Calculated properties

formula, space group, system, functional, remark, result
free-standing α-PbO₂-type (Pbcn) GeO₂(100) slab with 2 cation layers, -, "indexed on a 4.3 × 5.3 × 4.8 Å cell, bare", HSE06 on r2SCAN+rVV10 geometries, "not checked against measurements; the film left that phase as it relaxed, and what it became depends on the search", slab energy in excess of the bulk crystal divided by the total area of both surfaces 1.400 J/m²; energy difference ΔE relative to the bulk tetragonal rutile (P42/mnm) phase 1225.1 meV per cation; magnitude of the vacuum-level step across the film 0.00 eV
"aqueous conversion of [Bi(C2O4)(OH)(H2O)3] (pentagonal pyramidal, singlet, ligand bound by 2 carboxyl O) to [Bi(C2O4)(OH)(H2O)] (seesaw, singlet, ligand bound by 2 carboxyl O)", -, "balanced by liquid water; ligand, in any protonation state: oxalate", LC-ωPBE-D3(BJ)/SMD//B3LYP-D4 with no outer waters, not checked against measurements, ΔG⦵ at 25 °C -10.4 kJ mol⁻¹
a-In–Ga–Zn–O with cation ratio In:Ga:Zn = 2:1:1, -, "O atom (bonded to 2 In and 2 Zn; 2.49 Å from the defect) at an O vacancy with one H 2.6 Å away (charge -1; as H on metal; the missing O was bonded to 2 In and 2 Zn; the metals nearest to the vacant site are Zn at 1.6 Å, In at 1.9 Å, In at 2.1 Å, Zn at 2.5 Å and Zn at 3.5 Å)", HSE06 on r2SCAN geometries, "such values missed their lab check; a learned potential made the glass; metals trap two of the electrons, and in HSE06 such forms are almost never as stable as charge +1", ¹⁷O quadrupole coupling constant (C_Q) 2.47 MHz
"La–K co-substituted SrHfO₃ perovskite, 1 La + 1 K on Sr sites in a 8-f.u. cell", -, "lowest arrangement found, stress-free, space group Pm", r2SCAN+rVV10, not checked against measurements, avg. bond distance for Hf 2.077 Å; shortest bond distance involving hafnium 2.045 Å; ECN of Hf 6; largest hafnium shift from the ideal position 0.04 Å; largest oxygen shift from the ideal position 0.50 Å
amorphous LaAlO3, -, "one N2 molecule, at one cell's bottleneck, in a ring of 5 Al and 5 O atoms, centred 1.68 Å from the nearest atom of the undisturbed glass, closest contact N to O 2.39 Å, at the transition state", r2SCAN+rVV10, a learned potential made the glass; bonds of the glass change, "harmonic wavenumber ν̃ of the highest-frequency guest mode in a rigid glass matrix 2370 cm⁻¹; 2nd highest harmonic normal-mode frequency of the gas species with the glass network fixed 360 cm⁻¹; 3rd highest harmonic frequency from the guest-only partial Hessian 320 cm⁻¹; ω_harm of the guest (4th highest mode, fixed host) 280 cm⁻¹; ω_harm of the guest (5th highest mode, fixed host) 230 cm⁻¹"
"SrTiO₃/CaTiO₃ superlattice (perovskite structure, (110) orientation)", -, "2 and 2 cation planes in turn, stress-free, space group P-1, pseudocubic axes a ≤ b, single domain at 0 K and fixed strain", GGA-PBEsol, the same calculation in r2SCAN+rVV10 missed its lab check; omits the quantum motion that keeps real SrTiO3 non-polar, out-of-plane dielectric constant between fields of ±1 MV/cm 251; induced dipole moment per unit volume perpendicular to the layers at 1 MV/cm 22.10 μC/cm2; energy storage density at 1 MV/cm perpendicular to the layers 6.62 J/cm³
In-Ga-O in the amorphous phase (In:Ga at. ratio 2:1), -, "O atom (bonded to 4 In; 2.76 Å from the defect) at an O vacancy (charge 0; the missing O was bonded to 4 In; nearest metals In at 1.7 Å, In at 1.9 Å, In at 2.3 Å, In at 2.4 Å and Ga at 3.5 Å)", HSE06 on r2SCAN geometries, "such values missed their lab check; a learned potential made the glass; it may ionize in a larger cell; the sign means little, as η is near 1", ¹⁷O quadrupole coupling constant (C_Q) -3.37 MHz
InAl₃As₄, "P-43m, #215", "Bi incorporated on the As sublattice (Bi(As)), an ordered alloy", r²SCAN, -, "number of unpaired electrons in the +1 charge state 1; number of unpaired electrons in the 0 charge state 0.0; Bi site-projected magnetic moment inside the PAW augmentation sphere, defect charge +1 0.30 Bohr magnetons"
In-Zn-O in the amorphous phase (In:Zn at. ratio 1:1), -, "Zn atom (bonded to 4 O; 3.57 Å from the defect) at an O vacancy holding one H (charge +1; as H on metal; the missing O was bonded to 2 In and 2 Zn; nearest metals Zn at 1.9 Å, In at 2.1 Å, In at 2.2 Å, Zn at 2.3 Å and Zn at 3.0 Å)", HSE06 on r2SCAN geometries, such values missed their lab check; a learned potential made the glass, ⁶⁷Zn NQCC (C_Q) 21.4 MHz
reaction SiH₃N(CH₃)₂* → SiH₂N(CH₃)₂* + H* on Ni/Si-terminated NiSi(111) with 1.9 dmap (1-dimethylamino-2-propoxide) per nm² preadsorbed, -, "1.54 nm² cell, dmap: 1-dimethylamino-2-propoxide", harmonic transition-state theory on rev-vdW-DF2, "this method missed its lab check on clean surfaces' barriers; the layer has a lower arrangement that the search missed; any barrier to entering the layer is left out; may be too fast, as any rise to the separated fragments isn't counted", "log10 γ (reaction probability per gas-phase collision with the surface, no blocking by the layer, 300 °C) 0.0"
amorphous InGaZnO4 of low density (5.53 g/cm³), -, O atom (of those within 4 Å) whose 1s level changes most at an O vacancy (charge +2), LAK ΔSCF on r2SCAN geometries, not checked against measurements; a learned potential made the glass; some sites include a lasting rearrangement of the glass, site-to-site variation (1σ) in the O 1s core-level shift across 33 sites 0.58 eV
α-cristobalite SiO₂(101) with a single-silanol density of 4.9 nm⁻², -, "band of the symmetric C-H stretch of CH3 bonded to Al (3 modes per cell) at the reacting site after the step O-SiMe3* + [AlMe2(OiPr)]2 → O-Al2Me3(OiPr)2* + SiMe4 (earlier: SiMe3(NMe2) binds at O-H and loses NMe2 as HNMe2), 1.6 nm² cell", GGA-PBEsol, the product may have lower forms, average interatomic distance in the bonds that stretch 1.106 Å
initially adsorbate-free hexagonal La₂O₃(0001) bearing 5.8 adsorbed HBr per nm², -, 1.20 nm² cell, r2SCAN+rVV10, "a rebuilt layer, which a real surface needn't reach", "N_broken (back bonds, per cell) 10"
cubic Sc₂O₃, -, "Zr incorporated on the Sc sublattice (Zr(Sc)), on the Sc site with 6 O neighbours at a mean 2.12 Å, net spin 0 μB at charge +1 and 1 μB at charge 0", HISS + one-dimensional multiphonon theory with HSE06 coupling, "one charge is never the lowest (negative U); from an extrapolated curve; other routes probably dominate; such values missed their lab check badly, and real capture can be far faster", "electron-capture cross section of the +1 charge state at room temperature, direct multiphonon process 6.2e-15 cm²"
Ga-Zn-O in the amorphous phase (Ga:Zn at. ratio 2:1), -, "Ga atom (bonded to 4 O; 3.19 Å from the defect) at interstitial H (charge -1; as H on metal; nearest metals Ga at 1.5 Å, Ga at 2.5 Å, Ga at 2.8 Å, Ga at 3.0 Å and Ga at 3.1 Å)", HSE06 on r2SCAN geometries, "such values missed their lab check; a learned potential made the glass; usually not the lowest form at this charge; the sign means little, as η is near 1", nuclear quadrupole coupling constant C_Q of ⁷¹Ga 12.5 MHz
gaseous GeMeF2, -, name: difluoro(methyl)germanium, G0W0@ωB97X-D3(BJ)//ωB97X-D3(BJ), not checked against measurements, "electron binding energy of occupied level 13, numbered downward from the highest with degenerate levels taken together 16.0 eV; electron binding energy of occupied level 14, numbered downward from the highest with degenerate levels taken together 16.2 eV; electron binding energy of occupied level 15, numbered downward from the highest with degenerate levels taken together 18.3 eV; electron binding energy of occupied level 16, numbered downward from the highest with degenerate levels taken together 18.7 eV; electron binding energy of occupied level 17, numbered downward from the highest with degenerate levels taken together 23.7 eV; electron binding energy of occupied level 18, numbered downward from the highest with degenerate levels taken together 35.8 eV"